DFT results

crystal  space group  system  theory  remark  result
short-circuited metal-ferroelectric-metal capacitor with (001)-oriented Pca21 ZrO₂ and CoAl(110) electrodes  -  8 cation planes thick, CsCl-type CoAl strained to fit the film, abrupt single-domain model, polarization counted from cubic fluorite, polarized from bottom to top, with one O moved from the film's outermost layer into the electrode at the bottom interface, one per 80 Å², neutral cell  r2SCAN+rVV10  not checked against measurements; the electrode is strained by up to 6.5%  electrons transferred from defect to bottom-electrode atoms (Bader) -0.34; defect-to-top-electrode electron transfer (Bader, electrode atoms only) 0.11; Bader charge on the moved O atom -1.39 e; penetration of the moved O beyond the electrode's first metal layer 0.73 Å
amorphous In-Ga-Zn oxide (In:Ga:Zn = 3:1:1)  -  Ga atom (bonded to 4 O at 1.78 to 1.88 Å), defect-free, quenched sample 6  r2SCAN with semicore states  such values missed their lab check; a learned potential made the glass  ⁷¹Ga NMR quadrupolar coupling parameter C_Q 13.6 MHz
2H-MoTe2 (P63/mmc) with N on 6.25% of the Te sites (1.6×10²¹ cm⁻³)  -  bulk layered crystal, periodic array of neutral dopants, at the undoped r2SCAN+rVV10 lattice, no spin-orbit coupling  LAK on r2SCAN+rVV10 geometries  not checked against measurements  ΔE on doping of the lowest split VBM level -0.311 eV; spectral weight w of the lowest-lying state split from the VB edge 63 %; dopant-induced energy shift of the second-lowest-lying state split from the valence-band edge 1.283 eV; share of the valence-band-edge spectral weight in the second-lowest split level 14 %; change on doping of the energy of the third-lowest level split off the valence band edge 1.640 eV; third-lowest split VB-edge level spectral weight 10 %
H₃PO₄-promoted hydrolysis of the Si-O linkage of Si(OH)F₂-OH in water  -  3 added explicit waters, c(etchant) = 1 mol/L, along the associative path  ωB97M-V/C-PCM//B3LYP-D4  this method missed its lab check; in ωB97M-V/SMD it lies below a neighboring minimum, so is no barrier from that side  G(TS3, H transfer) − G(isolated reactants) at 25 °C 27.4 kJ/mol
GaN  -  nearest-neighbor S_N–Cd_Ga pair, charge-state-specific ground-state geometry  HSEsol  not checked against measurements  charge-state transition level (0/+1) referenced to the VBM 0.09 eV; rate of change with pressure of E_T − E_V for the (+1/0) level -1 meV/GPa; rate of change with pressure of E_C − E_T for the (+1/0) level 38 meV/GPa
polar orthorhombic Hf₀.₅Zr₀.₅O₂ (space group 29) with cation-site Ho at 6.25% and compensating O vacancies on 1.56% of the O sublattice  -  zero external stress, single Hf₁₅Zr₁₅Ho₂O₆₃ SQS cell, concerted ferroelectric switching via tetragonal geometry  r2SCAN meta-GGA  the same calculation in r2SCAN+rVV10 missed its lab check; real films switch at far lower fields  intrinsic switching field from the maximum slope of the energy path, forward 11.3 MV/cm; intrinsic coercive field from max. dE/dP along the path, backward switching 8.5 MV/cm
3C-SiC (F-43m) with V on 3.12% of the Si sites (1.5×10²¹ cm⁻³)  -  periodic array of neutral dopants, at the undoped r2SCAN lattice, site symmetry -42m, no spin-orbit coupling  r2SCAN meta-GGA  not checked against measurements; another form is close in energy, and other methods may prefer it  calculated band centre of the majority-spin V d impurity band in the band gap above the VBM 1.28 eV; calculated minimum energy of the spin-majority V d level in the band gap, measured from the valence band maximum 1.19 eV; calculated top of the majority-spin V d level in the gap above the valence band edge 1.35 eV; electron filling of the spin-majority V d-derived gap level 100 %; V-projected weight of the spin-majority V d gap state 82 %
amorphous InGaZnO4 of low density (4.75 g/cm³)  -  O atom (bonded to 1 In and 3 Zn; 3.51 Å from the defect) at an O vacancy holding one H (charge -1; as H on metal; the missing O was bonded to 3 In; nearest metals In at 1.7 Å, In at 1.7 Å, In at 2.2 Å, Zn at 3.1 Å and Zn at 3.3 Å)  r2SCAN meta-GGA  such values missed their lab check; a learned potential made the glass; it may ionize in a larger cell; metals trap two of the electrons, and in HSE06 such forms are almost never as stable as charge +1  electric quadrupole coupling constant C_Q of the O-17 nucleus -1.74 MHz; η_Q 0.40
bare ZrN(100)  -  ordered monolayer of the amine C12H27N (R-NH2 → RNH2*, R = dodecyl), 3.82 molecules per nm², 2 per cell  rev-vdW-DF2  this kind of calculation missed its lab check; such changes were mostly too negative; its size may be too small, as electrons can leak through the layer  work function shift ΔΦ on coating -1.13 eV
reaction 1/2 [Cu(iPr-amd)]2(g) + 1/4 [Al(CH3)3]2(g) → Cu(s) + 1/2 Al(iPr-amd)(CH3)2(g) + 1/2 CH3CH(CH3)NC(CH3)NC(CH3)CH3(g) + 1/2 CH4(g)  -  iPr-amd: N,N'-diisopropylacetamidinate  r2SCAN+rVV10//rev-vdW-DF2  this method missed its lab check, putting depositions too far uphill  reaction energy (electronic) -0.94 eV; free energy of reaction, ΔG_r, at 200 °C and a partial pressure of 1 bar for each gas -1.63 eV; free energy of reaction, ΔG_r, at 300 °C and a partial pressure of 1 bar for each gas -1.76 eV; free energy of reaction, ΔG_r, at 400 °C and a partial pressure of 1 bar for each gas -1.89 eV
SiH₂I₂ on the Si-terminated (10-12) surface of NbSi₂ precovered with 9.1 Cl/nm²  -  slab area 1.53 × 10⁻¹⁴ cm² per cell  RPBE//rev-vdW-DF2  the same calculation in rev-vdW-DF2 missed its lab check on clean surfaces; the surface itself rearranges; the layer rearranges into a lower form than its reference; it may split as it lands; an adsorbate has partly split; an adsorbed state may be short-lived; the layer has a lower arrangement that the search missed; the search may have missed a lower arrangement of the layer; may include a further rebuilding of the surface; it binds differently on the clean surface  change in adsorption energy relative to the clean surface (positive = weaker binding) 0.63 eV
interstitial H near the interface of amorphous HfO2 on amorphous In2O3  -  0.6 Å into the amorphous In2O3 from interface 1, bonded to 1 O at charge +1, bonded to 2 Hf + 1 In at charge -1  HSE06 hybrid DFT  one site in one model; one charge is only metastable; its depth differs with its charge; this method missed its lab check; includes rebonding  Franck–Condon (vertical) transition level from charge 0 to +1, above E_v of a-In₂O₃ 0.39 eV; reorganisation energy released in charge state +1 after vertical charge transition from 0 5.09 eV; 1D configuration coordinate offset ΔQ, charge states +1/0 5.1 amu^½ Å
decomposition of adsorbed Ir(CH₂CHCH)(CO)₃ to adsorbed Ir(CO)₃ and adsorbed CH₂CHCH on the Ir(100) surface  -  -  rev-vdW-DF2  -  d(Ir–C) at the transition state for the bond being cleaved 2.59 Å; absolute value of the transition-state imaginary frequency, frozen slab 185 cm⁻¹; net Bader charge on the adsorbate in the activated complex -0.42 e; zero-point vibrational energy correction to the forward reaction barrier -0.01 eV
h-BN  P63/mmc  Si on B's site next to a vacancy of N, at the measured lattice, charge -1, spin 1/2, about C2 symmetry, nucleus: Si with 2 N at 1.85 to 1.86 Å and 2 B at 1.96 to 1.97 Å, part of the defect and with the most spin  DD-PBE0 on HSE06 geometries  the isotropic part lacks core polarization  isotropic ²⁹Si hyperfine parameter A_iso -25.7 MHz; ²⁹Si dipolar hyperfine coupling T (A∥ = a_iso + 2T) -47.4 MHz
initially bare m-WO₃(001) after substitution of 3.7 O/nm² by 2 F per O removed  -  removal of one surface atom as WO2F2(g), periodic surface cell, 1.08 nm² in area  rev-vdW-DF2//r2SCAN+rVV10  not checked against measurements; a rebuilt layer, which a real surface needn't reach; an upper bound  lowest removal energy found among the sites, with any ligands supplied by the surface 3.51 eV
clean Mo(110) surface  -  C atom (bonded to H and 2 C, and to Mo of the surface; one of 2 alike) of intact adsorbed CoCp2, coverage 0.89 × 10¹⁴ cm⁻²  r2SCAN ΔSCF on r2SCAN+rVV10 geometries  its lab check passed, but had no case like this; partly dissociated, with a bond stretched by over 18%  binding energy of the C 1s photoemission line (zero at the Fermi level, calibrated using one measured line) 283.65 eV